{"compound": "CoSnTa2O8", "space_group": "Cmmm", "method": "r2SCAN+U", "compression modulus [GPa]": 204}
{"compound": "TcMo2NbU8(021) slab", "space_group": "No. 47", "method": "r2SCAN+rVV10", "surface energy [J m⁻²]": 2.62}
{"compound": "CuSnF6", "space_group": "P-1", "method": "r2SCAN+U", "theoretical minimum vertical gap between the valence and conduction bands [eV]": 2.88}
{"compound": "InPa3N6", "space_group": "Ia-3", "method": "r2SCANh", "theoretical minimum vertical gap between the valence and conduction bands [eV]": 1.84, "theoretical band gap in the presence of spin-orbit coupling [eV]": 1.22, "density ρ [g cm⁻³]": 9.58, "signed distance to the hull of all other phases (positive above) [meV per atom]": 110}
{"compound": "La2RbCsSi2O8", "space_group": "No. 4", "system": "temperature: 300", "method": "Boltzmann equation in PET-MAD, on a structure that the potential relaxed and DFT didn't", "300 K lattice thermal conductivity (LTC) along a from the Peierls–Boltzmann equation using a machine-learned potential [W m⁻¹ K⁻¹]": 1.36, "bb component of the lattice thermal conductivity tensor at 300 K (BTE with MLIP force constants) [W m⁻¹ K⁻¹]": 1.25}
{"compound": "MoTi2C3(10-12) slab", "space_group": "No. 194", "method": "r²SCAN", "workfunction [eV]": 4.66}
{"compound": "Au5IrFe2", "space_group": "No. 123", "method": "r²SCAN", "magnetic moment [μ_B/atom]": 0.00}
{"compound": "PbGeTe2(11-20) slab", "space_group": "No. 160", "method": "r2SCAN+rVV10", "surface energy [J m⁻²]": 0.44}